Pb$_3$SnTe$_4$ (R$\bar{3}$m, no. 166) | PET-OMAD-S (machine-learned potential) | cell volume per atom: 32.8 Å³/atom